DFT results

bare Ru(0001), bis(ethylcyclopentadienyl)ruthenium adsorbed on a full inhibitor layer of diethyl disulfide (bound by Et2S2 → 2 C2H5S*; 2.5 per nm²), less one molecule per cell,, 1.57 nm² cell / optB88-vdW//r²SCAN+rVV10 (remark: not checked against measurements) / molecular adsorption energy (negative if bound) -1.26 eV
GaInO4Zn (R3m), Ca at the In position (Ca_{In}), ordered model, charge -1, no free-carrier scattering, 1e20 defects/cm³, averaged over directions / r²SCAN + T-matrix and Boltzmann transport (remark: this method missed its lab check on dopants that give free carriers; the defect's scattering is probably a little low; the real, disordered material conducts heat much less well; probably a little high, from the phonon mesh) / reduction of the lattice thermal conductivity at 300 K 7.2 % / added thermal resistivity at 300 K 3.1 m K/kW